Relaxed structures from a DFT study of SiH2Cl2 adsorbed on Ni/Si-terminated NiSi(111) precovered with 1.9 (EtCp) per nm²

They can include metastable forms and reference structures, such as a clean host or a free molecule. Learned potentials proposed many of the starting structures, and made any amorphous part.

A slab (C21Cl2H29Ni56Si65), relaxed in rev-vdW-DF2 with the first 68 atoms held:
173
Lattice="12.7812 0 0 -2.3901 12.0786 0 0 0 27.5" pbc="T T F"
Si 12.391 1.375 6
Si 5.402 4.395 6
Si 11.195 7.415 6
Si 4.207 10.434 6
Ni 7.761 0.351 6.214
Ni 0.773 3.371 6.214
Ni 6.566 6.391 6.214
Ni -0.422 9.41 6.214
Si 2.795 2.331 6.349
Si 8.588 5.351 6.349
Si 1.6 8.37 6.349
Si 7.393 11.39 6.349
Si 8.068 2.721 6.425
Si 1.08 5.741 6.425
Si 6.873 8.76 6.425
Si -0.115 11.78 6.425
Ni 10.09 1.681 6.56
Ni 3.102 4.701 6.56
Ni 8.895 7.721 6.56
Ni 1.907 10.74 6.56
Si 5.46 0.657 6.774
Si 11.253 3.677 6.774
Si 4.265 6.697 6.774
Si 10.058 9.716 6.774
Ni 4.741 2.824 7.511
Ni 10.534 5.844 7.511
Ni 3.546 8.863 7.511
Ni 9.339 11.883 7.511
Ni 1.213 1.257 7.78
Ni 7.007 4.277 7.78
Ni 0.018 7.296 7.78
Ni 5.811 10.316 7.78
Si 7.483 0.404 8.517
Si 0.494 3.424 8.517
Si 6.288 6.443 8.517
Si -0.701 9.463 8.517
Ni 8.646 2.4 8.731
Ni 1.658 5.42 8.731
Ni 7.451 8.439 8.731
Ni 0.463 11.459 8.731
Si 10.668 1.36 8.866
Si 3.16 1.75 8.942
Si 3.68 4.379 8.866
Si 8.953 4.77 8.942
Si 9.473 7.399 8.866
Si 1.965 7.789 8.942
Si 2.485 10.419 8.866
Si 7.758 10.809 8.942
Ni 5.182 0.71 9.077
Ni 10.975 3.73 9.077
Ni 3.987 6.749 9.077
Ni 9.78 9.769 9.077
Si 6.345 2.706 9.291
Si -0.643 5.725 9.291
Si 5.15 8.745 9.291
Si -1.838 11.765 9.291
Ni -0.167 1.853 10.028
Ni 5.627 4.873 10.028
Ni -1.362 7.892 10.028
Ni 4.432 10.912 10.028
Ni 9.087 0.286 10.296
Ni 2.099 3.305 10.296
Ni 7.892 6.325 10.296
Ni 0.903 9.345 10.296
Si 8.368 2.453 11.033
Si 1.38 5.472 11.033
Si 7.173 8.492 11.033
Si 0.185 11.512 11.033
Ni 3.734 1.421 11.22
Ni 9.542 4.467 11.274
Ni 2.538 7.494 11.265
Ni 8.333 10.517 11.261
Si 5.765 0.384 11.375
Si 11.566 3.391 11.396
Si 4.538 6.411 11.407
Si 9.835 6.835 11.416
Si 10.338 9.453 11.4
Si 2.872 9.819 11.416
Si 11.045 0.774 11.46
Si 4.05 3.782 11.459
Ni 6.077 2.722 11.577
Ni -0.931 5.741 11.555
Ni 4.888 8.76 11.57
Ni -2.087 11.811 11.607
Si 7.256 4.734 11.73
Si 1.45 1.751 11.806
Si 0.263 7.742 11.821
Si 6.062 10.783 11.794
Ni 7.652 0.895 12.618
Ni 0.727 3.906 12.565
Ni 6.428 6.934 12.607
Ni -0.551 9.937 12.627
Ni 1.775 11.358 12.744
Ni 9.968 2.356 12.816
Ni 2.968 5.346 12.823
Ni 8.717 8.366 12.8
Si 3.694 1.377 13.573
Ni 10.279 6.4 13.607
Ni 3.4 9.44 13.638
Ni 11.577 0.422 13.692
Ni 4.651 3.425 13.698
Si 9.131 4.376 13.655
Si 2.238 7.415 13.662
Si 8.034 10.449 13.652
Ni 6.855 4.704 13.876
Si -0.526 5.363 13.924
Si 11.877 2.861 13.983
Ni -0.093 7.614 14.033
Si 5.556 8.559 14.023
Si 10.633 8.677 13.967
Ni 5.713 10.779 13.99
Si 3.647 11.762 13.971
Ni 1.071 1.741 14.102
Si 6.786 2.502 14.068
Si 4.841 5.736 14.059
Si -1.572 11.486 14.083
Si 9.348 0.697 14.23
Si 2.446 3.598 14.163
Si 8.08 6.698 14.239
Si 1.155 9.723 14.206
H 2.239 0.711 14.444
C 6.24 0.343 15.782
C 7.143 1.611 15.769
C 5.902 7.72 15.751
C 10.834 9.309 15.782
C -1.101 10.612 15.761
C 4.992 6.47 15.859
C 0.375 10.135 15.933
C 8.595 1.085 15.968
C 7.342 7.169 15.975
H 5.29 0.486 16.319
Si 0.958 2.435 16.27
H 3.998 6.682 16.279
C -1.012 8.265 16.343
H 9.88 9.416 16.323
C 4.745 11.341 16.329
H 7.998 7.895 16.482
C 0.256 8.748 16.509
H 0.986 10.828 16.533
C 6.036 11.76 16.493
H 9.237 1.738 16.578
H 6.871 2.299 16.588
H 8.978 4.848 16.612
C 5.823 5.497 16.642
H 1.162 6.05 16.559
H 2.329 8.295 16.59
H 5.656 8.439 16.553
H 4.366 10.364 16.638
H -1.373 11.277 16.599
H 0.684 3.845 16.686
C 7.119 5.882 16.734
H -1.353 7.281 16.669
H 8.103 11.253 16.677
H 5.42 4.561 17.038
H 6.984 9.948 17.13
C 1.419 8.108 17.196
C 7.147 11.035 17.185
Cl 12.253 1.414 17.412
Cl 2.72 1.915 17.35
C 8.242 5.142 17.389
C 1.277 6.621 17.494
H 7.857 4.206 17.827
H 2.163 6.235 18.019
H 9.409 6.879 18.039
H 0.399 6.414 18.125
H 1.585 8.677 18.133
C 8.972 5.961 18.462
H 9.775 0.474 18.748
C 7.25 11.466 18.658
H 9.791 5.376 18.905
H 8.113 10.982 19.14
H 6.341 11.185 19.21
H 8.285 6.257 19.268

A slab (C21Cl2H29Ni56Si65), relaxed in rev-vdW-DF2 with the first 68 atoms held:
173
Lattice="12.7812 0 0 -2.3901 12.0786 0 0 0 27.5" pbc="T T F"
Si 12.391 1.375 6
Si 5.402 4.395 6
Si 11.195 7.415 6
Si 4.207 10.434 6
Ni 7.761 0.351 6.214
Ni 0.773 3.371 6.214
Ni 6.566 6.391 6.214
Ni -0.422 9.41 6.214
Si 2.795 2.331 6.349
Si 8.588 5.351 6.349
Si 1.6 8.37 6.349
Si 7.393 11.39 6.349
Si 8.068 2.721 6.425
Si 1.08 5.741 6.425
Si 6.873 8.76 6.425
Si -0.115 11.78 6.425
Ni 10.09 1.681 6.56
Ni 3.102 4.701 6.56
Ni 8.895 7.721 6.56
Ni 1.907 10.74 6.56
Si 5.46 0.657 6.774
Si 11.253 3.677 6.774
Si 4.265 6.697 6.774
Si 10.058 9.716 6.774
Ni 4.741 2.824 7.511
Ni 10.534 5.844 7.511
Ni 3.546 8.863 7.511
Ni 9.339 11.883 7.511
Ni 1.213 1.257 7.78
Ni 7.007 4.277 7.78
Ni 0.018 7.296 7.78
Ni 5.811 10.316 7.78
Si 7.483 0.404 8.517
Si 0.494 3.424 8.517
Si 6.288 6.443 8.517
Si -0.701 9.463 8.517
Ni 8.646 2.4 8.731
Ni 1.658 5.42 8.731
Ni 7.451 8.439 8.731
Ni 0.463 11.459 8.731
Si 10.668 1.36 8.866
Si 3.16 1.75 8.942
Si 3.68 4.379 8.866
Si 8.953 4.77 8.942
Si 9.473 7.399 8.866
Si 1.965 7.789 8.942
Si 2.485 10.419 8.866
Si 7.758 10.809 8.942
Ni 5.182 0.71 9.077
Ni 10.975 3.73 9.077
Ni 3.987 6.749 9.077
Ni 9.78 9.769 9.077
Si 6.345 2.706 9.291
Si -0.643 5.725 9.291
Si 5.15 8.745 9.291
Si -1.838 11.765 9.291
Ni -0.167 1.853 10.028
Ni 5.627 4.873 10.028
Ni -1.362 7.892 10.028
Ni 4.432 10.912 10.028
Ni 9.087 0.286 10.296
Ni 2.099 3.305 10.296
Ni 7.892 6.325 10.296
Ni 0.903 9.345 10.296
Si 8.368 2.453 11.033
Si 1.38 5.472 11.033
Si 7.173 8.492 11.033
Si 0.185 11.512 11.033
Ni 3.744 1.444 11.246
Ni 9.527 4.447 11.239
Ni 2.549 7.486 11.275
Ni 8.334 10.514 11.264
Si 5.747 0.387 11.409
Si 11.044 0.766 11.44
Si 11.531 3.385 11.412
Si 4.56 6.395 11.415
Si 10.319 9.418 11.42
Si 2.844 9.856 11.416
Si 4.056 3.78 11.502
Si 9.838 6.792 11.468
Ni 6.086 2.738 11.602
Ni -0.907 5.733 11.565
Ni 4.856 8.762 11.555
Ni -2.102 11.779 11.573
Si 1.479 1.711 11.726
Si 0.264 7.751 11.728
Si 7.241 4.757 11.777
Si 6.062 10.755 11.793
Ni 6.499 6.922 12.537
Ni 7.652 0.863 12.61
Ni 0.652 3.898 12.596
Ni -0.565 9.942 12.602
Ni 9.934 2.306 12.8
Ni 2.956 5.359 12.83
Ni 8.744 8.328 12.844
Ni 1.738 11.395 12.806
Si 3.422 1.393 13.649
Si 9.202 4.331 13.645
Ni 3.282 9.432 13.609
Ni 11.58 0.353 13.65
Ni 4.609 3.447 13.74
Ni 10.41 6.375 13.675
Si 2.145 7.391 13.653
Si 8.022 10.401 13.664
Ni 1.082 1.676 13.861
Ni -0.14 7.711 13.874
Si 5.227 8.342 13.921
Si 11.823 2.662 14.043
Ni 6.87 4.747 13.964
Si -0.21 5.505 14.026
Si 4.893 5.842 14.017
Ni 5.685 10.593 13.979
Si -1.442 11.553 14.03
Si 3.668 11.716 13.966
Si 6.797 2.522 14.06
Si 10.619 8.708 14.054
Si 9.345 0.603 14.208
Si 2.337 3.647 14.223
Si 8.193 6.561 14.216
Si 1.085 9.716 14.231
C 7.142 1.579 15.738
C 0.145 4.662 15.741
C 6.247 0.31 15.772
C 11.991 3.426 15.843
C -1.094 10.712 15.753
C 8.59 1.046 15.938
C 10.788 9.451 15.855
C 1.577 4.092 15.959
C 0.351 10.174 15.972
H 5.277 0.475 16.269
H 11.005 3.664 16.274
H 9.795 9.651 16.288
C 4.732 11.342 16.416
H 2.914 1.381 16.469
H 9.239 1.733 16.506
H 2.239 4.802 16.482
H -0.088 5.389 16.54
H 1.001 10.903 16.482
H 6.881 2.254 16.573
C 0.034 2.436 16.614
H 2.044 7.916 16.616
C -1.147 8.479 16.624
H 8.057 11.194 16.59
H -1.345 11.436 16.55
C 6.016 11.771 16.57
C 1.339 2.793 16.693
H 6.631 4.405 16.686
C 0.144 8.878 16.719
H 6.75 9.024 16.696
H 4.354 10.371 16.74
H 12.406 1.5 17.003
H 11.245 7.534 17.012
H 4.069 3.437 17.188
C 7.164 11.088 17.24
C 2.454 1.982 17.284
C 1.274 8.154 17.38
C 6.943 9.626 17.6
Cl 5.034 6.526 17.815
H 0.913 7.19 17.775
C 3.563 2.809 17.94
Si 6.6 5.19 17.944
H 2.035 1.254 17.998
Cl 8.397 6.186 18.119
H 7.826 9.205 18.102
H 2.355 9.909 18.125
H 7.411 11.676 18.146
H 6.084 9.5 18.276
H 4.321 2.151 18.393
C 1.937 8.964 18.503
H 3.168 3.47 18.727
H 2.759 8.395 18.96
H 6.411 4.39 19.18
H 1.209 9.21 19.291

A slab (C21Cl2H29Ni56Si65), relaxed in rev-vdW-DF2 with the first 68 atoms held:
173
Lattice="12.7812 0 0 -2.3901 12.0786 0 0 0 27.5" pbc="T T F"
Si 12.391 1.375 6
Si 5.402 4.395 6
Si 11.195 7.415 6
Si 4.207 10.434 6
Ni 7.761 0.351 6.214
Ni 0.773 3.371 6.214
Ni 6.566 6.391 6.214
Ni -0.422 9.41 6.214
Si 2.795 2.331 6.349
Si 8.588 5.351 6.349
Si 1.6 8.37 6.349
Si 7.393 11.39 6.349
Si 8.068 2.721 6.425
Si 1.08 5.741 6.425
Si 6.873 8.76 6.425
Si -0.115 11.78 6.425
Ni 10.09 1.681 6.56
Ni 3.102 4.701 6.56
Ni 8.895 7.721 6.56
Ni 1.907 10.74 6.56
Si 5.46 0.657 6.774
Si 11.253 3.677 6.774
Si 4.265 6.697 6.774
Si 10.058 9.716 6.774
Ni 4.741 2.824 7.511
Ni 10.534 5.844 7.511
Ni 3.546 8.863 7.511
Ni 9.339 11.883 7.511
Ni 1.213 1.257 7.78
Ni 7.007 4.277 7.78
Ni 0.018 7.296 7.78
Ni 5.811 10.316 7.78
Si 7.483 0.404 8.517
Si 0.494 3.424 8.517
Si 6.288 6.443 8.517
Si -0.701 9.463 8.517
Ni 8.646 2.4 8.731
Ni 1.658 5.42 8.731
Ni 7.451 8.439 8.731
Ni 0.463 11.459 8.731
Si 10.668 1.36 8.866
Si 3.16 1.75 8.942
Si 3.68 4.379 8.866
Si 8.953 4.77 8.942
Si 9.473 7.399 8.866
Si 1.965 7.789 8.942
Si 2.485 10.419 8.866
Si 7.758 10.809 8.942
Ni 5.182 0.71 9.077
Ni 10.975 3.73 9.077
Ni 3.987 6.749 9.077
Ni 9.78 9.769 9.077
Si 6.345 2.706 9.291
Si -0.643 5.725 9.291
Si 5.15 8.745 9.291
Si -1.838 11.765 9.291
Ni -0.167 1.853 10.028
Ni 5.627 4.873 10.028
Ni -1.362 7.892 10.028
Ni 4.432 10.912 10.028
Ni 9.087 0.286 10.296
Ni 2.099 3.305 10.296
Ni 7.892 6.325 10.296
Ni 0.903 9.345 10.296
Si 8.368 2.453 11.033
Si 1.38 5.472 11.033
Si 7.173 8.492 11.033
Si 0.185 11.512 11.033
Ni 3.734 1.421 11.221
Ni 9.543 4.467 11.274
Ni 2.536 7.493 11.264
Ni 8.335 10.517 11.26
Si 5.766 0.383 11.376
Si 11.566 3.391 11.396
Si 4.539 6.413 11.405
Si 9.836 6.834 11.412
Si 10.341 9.456 11.396
Si 2.872 9.819 11.416
Si 11.047 0.773 11.463
Si 4.051 3.782 11.456
Ni 6.077 2.721 11.576
Ni -0.93 5.741 11.555
Ni 4.889 8.76 11.569
Ni -2.085 11.811 11.607
Si 7.256 4.734 11.732
Si 1.45 1.751 11.808
Si 0.26 7.744 11.829
Si 6.063 10.783 11.792
Ni 7.654 0.894 12.618
Ni 0.728 3.907 12.563
Ni 6.429 6.934 12.609
Ni -0.55 9.941 12.632
Ni 1.777 11.358 12.745
Ni 9.97 2.356 12.818
Ni 2.969 5.347 12.821
Ni 8.716 8.365 12.794
Si 3.7 1.376 13.575
Ni 10.282 6.402 13.602
Ni 3.405 9.438 13.637
Si 8.035 10.449 13.649
Ni 11.584 0.421 13.698
Ni 4.655 3.425 13.694
Si 9.136 4.377 13.654
Si 2.236 7.414 13.657
Ni 6.86 4.704 13.881
Si -0.519 5.366 13.924
Si 11.879 2.862 13.984
Si 5.558 8.555 14.029
Si 10.627 8.688 13.953
Ni 5.716 10.776 13.987
Si 3.65 11.759 13.974
Ni 1.073 1.745 14.108
Si 6.788 2.501 14.067
Si 4.843 5.737 14.054
Ni -0.098 7.62 14.051
Si -1.56 11.487 14.1
Si 9.35 0.695 14.229
Si 2.45 3.596 14.152
Si 8.085 6.7 14.236
Si 1.164 9.72 14.203
H 2.239 0.712 14.454
C 6.245 0.34 15.785
C 7.145 1.61 15.768
C 5.908 7.711 15.756
C 10.818 9.306 15.773
C -1.089 10.592 15.773
C 5.002 6.457 15.858
C 0.381 10.085 15.934
C 8.597 1.087 15.967
C 7.35 7.164 15.974
H 5.294 0.482 16.321
Si 0.984 2.487 16.267
H 4.01 6.66 16.29
C -1.045 8.227 16.288
H 9.868 9.416 16.319
C 4.753 11.342 16.338
C 0.242 8.668 16.439
H 8.005 7.887 16.487
H 2.285 8.054 16.494
C 6.042 11.766 16.5
H 9.239 1.745 16.573
H 6.872 2.298 16.588
H 9.008 4.857 16.592
C 5.841 5.477 16.624
H -1.397 7.243 16.604
H 5.661 8.428 16.56
H 4.377 10.363 16.647
H 0.995 10.744 16.567
H -1.347 11.253 16.62
H 0.756 3.918 16.663
C 7.135 5.867 16.719
H 8.112 11.266 16.673
H 5.441 4.536 17.011
C 1.369 7.943 17.105
H 7 9.958 17.139
H 1.143 6.865 17.155
C 7.159 11.046 17.189
Cl 2.733 1.927 17.349
Cl 12.256 1.514 17.421
C 8.26 5.126 17.368
H 7.883 4.177 17.783
H 9.397 6.864 18.067
C 8.97 5.931 18.465
C 1.648 8.496 18.512
H 1.906 9.565 18.479
H 9.794 0.492 18.744
C 7.272 11.483 18.66
H 9.794 5.347 18.901
H 2.489 7.959 18.973
H 8.139 11.004 19.137
H 0.769 8.381 19.163
H 6.367 11.203 19.218
H 8.272 6.198 19.272

A slab (C21Cl2H29Ni56Si65), relaxed in rev-vdW-DF2 with the first 68 atoms held:
173
Lattice="12.7812 0 0 -2.3901 12.0786 0 0 0 27.5" pbc="T T F"
Si 12.391 1.375 6
Si 5.402 4.395 6
Si 11.195 7.415 6
Si 4.207 10.434 6
Ni 7.761 0.351 6.214
Ni 0.773 3.371 6.214
Ni 6.566 6.391 6.214
Ni -0.422 9.41 6.214
Si 2.795 2.331 6.349
Si 8.588 5.351 6.349
Si 1.6 8.37 6.349
Si 7.393 11.39 6.349
Si 8.068 2.721 6.425
Si 1.08 5.741 6.425
Si 6.873 8.76 6.425
Si -0.115 11.78 6.425
Ni 10.09 1.681 6.56
Ni 3.102 4.701 6.56
Ni 8.895 7.721 6.56
Ni 1.907 10.74 6.56
Si 5.46 0.657 6.774
Si 11.253 3.677 6.774
Si 4.265 6.697 6.774
Si 10.058 9.716 6.774
Ni 4.741 2.824 7.511
Ni 10.534 5.844 7.511
Ni 3.546 8.863 7.511
Ni 9.339 11.883 7.511
Ni 1.213 1.257 7.78
Ni 7.007 4.277 7.78
Ni 0.018 7.296 7.78
Ni 5.811 10.316 7.78
Si 7.483 0.404 8.517
Si 0.494 3.424 8.517
Si 6.288 6.443 8.517
Si -0.701 9.463 8.517
Ni 8.646 2.4 8.731
Ni 1.658 5.42 8.731
Ni 7.451 8.439 8.731
Ni 0.463 11.459 8.731
Si 10.668 1.36 8.866
Si 3.16 1.75 8.942
Si 3.68 4.379 8.866
Si 8.953 4.77 8.942
Si 9.473 7.399 8.866
Si 1.965 7.789 8.942
Si 2.485 10.419 8.866
Si 7.758 10.809 8.942
Ni 5.182 0.71 9.077
Ni 10.975 3.73 9.077
Ni 3.987 6.749 9.077
Ni 9.78 9.769 9.077
Si 6.345 2.706 9.291
Si -0.643 5.725 9.291
Si 5.15 8.745 9.291
Si -1.838 11.765 9.291
Ni -0.167 1.853 10.028
Ni 5.627 4.873 10.028
Ni -1.362 7.892 10.028
Ni 4.432 10.912 10.028
Ni 9.087 0.286 10.296
Ni 2.099 3.305 10.296
Ni 7.892 6.325 10.296
Ni 0.903 9.345 10.296
Si 8.368 2.453 11.033
Si 1.38 5.472 11.033
Si 7.173 8.492 11.033
Si 0.185 11.512 11.033
Ni 3.737 1.427 11.233
Ni 9.54 4.471 11.269
Ni 2.543 7.493 11.26
Ni 8.329 10.506 11.252
Si 5.749 0.379 11.389
Si 11.562 3.388 11.403
Si 4.525 6.393 11.42
Si 9.83 6.841 11.42
Si 10.339 9.452 11.405
Si 2.866 9.822 11.419
Si 11.047 0.764 11.494
Si 4.045 3.768 11.474
Ni 6.086 2.72 11.567
Ni -0.937 5.749 11.555
Ni 4.885 8.751 11.565
Ni -2.094 11.8 11.604
Si 7.257 4.731 11.728
Si 1.449 1.74 11.775
Si 0.273 7.736 11.795
Si 6.061 10.778 11.809
Ni 0.712 3.909 12.54
Ni 7.651 0.885 12.614
Ni 6.428 6.921 12.596
Ni -0.532 9.922 12.605
Ni 9.963 2.372 12.804
Ni 2.952 5.303 12.848
Ni 8.724 8.383 12.809
Ni 1.743 11.355 12.774
Si 3.411 1.306 13.64
Ni 10.275 6.428 13.615
Ni 3.404 9.417 13.619
Si 8.045 10.473 13.646
Ni 11.62 0.441 13.732
Ni 4.626 3.345 13.685
Si 9.146 4.385 13.653
Si 2.232 7.382 13.657
Ni 6.859 4.681 13.875
Si -0.558 5.337 13.917
Si 3.635 11.757 13.94
Ni 1.086 1.732 13.957
Si 11.898 2.835 14.016
Si 4.836 5.678 14.039
Ni -0.109 7.589 13.983
Si 5.567 8.554 14.004
Si 10.654 8.717 13.969
Ni 5.713 10.781 14.02
Si 6.775 2.478 14.064
Si -1.36 11.59 14.062
Si 9.376 0.708 14.214
Si 2.408 3.541 14.232
Si 8.074 6.695 14.226
Si 1.171 9.658 14.194
C 5.883 7.692 15.728
C -1.01 10.647 15.735
C 6.242 0.316 15.751
C 7.148 1.583 15.761
C 4.987 6.43 15.831
C 10.86 9.389 15.775
C 8.599 1.055 15.949
C 0.432 10.097 15.929
C 7.327 7.159 15.96
C 4.757 11.284 16.226
H 5.306 0.433 16.319
H 3.991 6.632 16.252
H 9.897 9.561 16.284
C -1.053 8.327 16.401
C 6.052 11.704 16.401
H 7.977 7.893 16.465
H 5.621 8.402 16.535
C 0.238 8.737 16.546
H 4.377 10.307 16.531
H 1.085 10.772 16.505
H 9.227 1.679 16.604
H 6.878 2.26 16.59
C 5.829 5.47 16.621
H 0.96 5.997 16.594
H 2.278 8.155 16.563
H -1.255 11.337 16.56
H 9.025 4.927 16.659
C 7.117 5.874 16.723
H -1.443 7.36 16.725
H 8.128 11.293 16.693
H 7.068 9.892 16.94
H 11.097 3.237 17.016
H 5.439 4.529 17.018
H 0.789 3.522 17.14
C 7.154 10.976 17.107
C 1.381 8.035 17.204
C 8.244 5.171 17.409
C 1.152 6.562 17.521
Si -0.436 3.003 17.786
H 7.886 4.211 17.818
H 2.033 6.121 18.012
Cl 12.562 0.979 18.109
H 9.299 6.95 18.131
H 1.622 8.595 18.13
H 0.293 6.424 18.194
C 8.88 6.012 18.526
C 7.114 11.268 18.616
H 9.563 0.269 18.817
H 9.695 5.461 19.014
H 7.963 10.788 19.125
H 6.183 10.888 19.06
H 8.134 6.274 19.291
Cl -0.656 3.908 19.636

A slab (C21Cl2H29Ni56Si65), relaxed in rev-vdW-DF2 with the first 68 atoms held:
173
Lattice="12.7812 0 0 -2.3901 12.0786 0 0 0 30" pbc="T T F"
Si 12.391 1.375 6
Si 5.402 4.395 6
Si 11.195 7.415 6
Si 4.207 10.434 6
Ni 7.761 0.351 6.214
Ni 0.773 3.371 6.214
Ni 6.566 6.391 6.214
Ni -0.422 9.41 6.214
Si 2.795 2.331 6.349
Si 8.588 5.351 6.349
Si 1.6 8.37 6.349
Si 7.393 11.39 6.349
Si 8.068 2.721 6.425
Si 1.08 5.741 6.425
Si 6.873 8.76 6.425
Si -0.115 11.78 6.425
Ni 10.09 1.681 6.56
Ni 3.102 4.701 6.56
Ni 8.895 7.721 6.56
Ni 1.907 10.74 6.56
Si 5.46 0.657 6.774
Si 11.253 3.677 6.774
Si 4.265 6.697 6.774
Si 10.058 9.716 6.774
Ni 4.741 2.824 7.511
Ni 10.534 5.844 7.511
Ni 3.546 8.863 7.511
Ni 9.339 11.883 7.511
Ni 1.213 1.257 7.78
Ni 7.007 4.277 7.78
Ni 0.018 7.296 7.78
Ni 5.811 10.316 7.78
Si 7.483 0.404 8.517
Si 0.494 3.424 8.517
Si 6.288 6.443 8.517
Si -0.701 9.463 8.517
Ni 8.646 2.4 8.731
Ni 1.658 5.42 8.731
Ni 7.451 8.439 8.731
Ni 0.463 11.459 8.731
Si 10.668 1.36 8.866
Si 3.16 1.75 8.942
Si 3.68 4.379 8.866
Si 8.953 4.77 8.942
Si 9.473 7.399 8.866
Si 1.965 7.789 8.942
Si 2.485 10.419 8.866
Si 7.758 10.809 8.942
Ni 5.182 0.71 9.077
Ni 10.975 3.73 9.077
Ni 3.987 6.749 9.077
Ni 9.78 9.769 9.077
Si 6.345 2.706 9.291
Si -0.643 5.725 9.291
Si 5.15 8.745 9.291
Si -1.838 11.765 9.291
Ni -0.167 1.853 10.028
Ni 5.627 4.873 10.028
Ni -1.362 7.892 10.028
Ni 4.432 10.912 10.028
Ni 9.087 0.286 10.296
Ni 2.099 3.305 10.296
Ni 7.892 6.325 10.296
Ni 0.903 9.345 10.296
Si 8.368 2.453 11.033
Si 1.38 5.472 11.033
Si 7.173 8.492 11.033
Si 0.185 11.512 11.033
Ni 3.735 1.427 11.234
Ni 8.342 10.504 11.245
Ni 9.539 4.466 11.271
Ni 2.54 7.494 11.264
Si 5.737 0.367 11.41
Si 11.549 3.375 11.417
Si 4.523 6.397 11.42
Si 9.831 6.837 11.416
Si 10.346 9.448 11.408
Si 2.861 9.825 11.438
Si 11.046 0.761 11.506
Si 4.044 3.771 11.471
Ni 6.081 2.716 11.566
Ni -0.938 5.742 11.554
Ni 4.886 8.759 11.573
Ni -2.095 11.798 11.605
Si 7.255 4.729 11.724
Si 6.076 10.77 11.729
Si 1.449 1.737 11.776
Si 0.267 7.735 11.797
Ni 0.705 3.903 12.541
Ni 7.637 0.88 12.599
Ni 6.423 6.921 12.598
Ni -0.531 9.924 12.613
Ni 9.948 2.344 12.83
Ni 2.95 5.307 12.847
Ni 8.722 8.375 12.804
Ni 1.75 11.364 12.799
Si 3.413 1.312 13.642
Ni 10.268 6.417 13.609
Ni 3.399 9.413 13.646
Si 8.019 10.455 13.646
Ni 11.603 0.427 13.744
Ni 4.615 3.357 13.681
Si 9.133 4.375 13.65
Si 2.227 7.383 13.661
Ni 6.848 4.689 13.868
Si -0.569 5.324 13.917
Ni 5.683 10.74 13.867
Ni 1.08 1.725 13.958
Si 6.771 2.485 14.03
Si 11.886 2.82 14.032
Ni -0.114 7.579 13.986
Si 5.549 8.537 14.021
Si 10.651 8.709 13.959
Si 3.64 11.724 14.034
Si 4.829 5.687 14.054
Si -1.372 11.583 14.074
Si 9.328 0.636 14.222
Si 2.397 3.539 14.225
Si 8.069 6.694 14.229
Si 1.165 9.66 14.209
C 7.131 1.638 15.743
C 5.892 7.7 15.746
C 6.203 0.395 15.837
C 10.836 9.377 15.767
C -1.03 10.634 15.75
C 4.992 6.44 15.852
C 0.411 10.073 15.945
C 8.567 1.078 15.958
C 7.335 7.163 15.969
H 5.219 0.619 16.279
H 3.997 6.645 16.277
H 9.869 9.545 16.267
C -1.087 8.303 16.383
H 9.225 1.79 16.483
H 6.892 2.362 16.544
H 7.986 7.897 16.472
H 5.639 8.426 16.54
C 0.207 8.702 16.54
H 1.064 10.734 16.538
H 7.72 10.693 16.483
H 9.018 4.904 16.623
C 5.834 5.477 16.636
H 0.923 5.938 16.589
H 2.242 8.1 16.586
H -1.281 11.316 16.583
C 4.648 11.479 16.589
C 7.125 5.875 16.729
H 11.297 7.334 16.693
C 5.949 11.85 16.681
H 5.445 4.534 17.028
H 4.249 10.534 16.968
C 1.333 7.982 17.21
C 7.067 11.07 17.298
C 8.254 5.151 17.39
C 1.09 6.508 17.517
H 10.839 0.624 17.742
H 7.891 4.191 17.794
H 6.655 10.18 17.801
H 1.957 6.068 18.032
H 9.331 6.914 18.119
H 1.564 8.536 18.143
H 0.21 6.369 18.164
C 7.934 11.883 18.265
C 8.928 5.966 18.503
H 8.705 11.247 18.722
H 9.762 5.404 18.947
H 9.716 0.241 19.074
H 8.211 6.206 19.302
Cl 3.364 11.303 20.156
Si 3.79 11.589 22.148
H 6.566 0.927 22.344
H 4.858 10.637 22.534
Cl 2.129 11.206 23.297
